Computed values

compound & space group & method & result \\
\hline
intermetallic La3CoGa3Sn2 & P-62m & r2SCAN & average volume per atom 24.5 Å^3/atom \\
CaMgRuH6 (calcium magnesium ruthenium hydride) & F-43m & HSE06 & calculated direct band gap 4.15 eV; calculated SOC-corrected band gap 4.09 eV \\